Task: estimate the r²SCAN+rVV10 result for a manganese-for-molybdenum substitution in ScMoNi6 (Pmm2) (1 in 4).
Answer: substitution energy -0.1 eV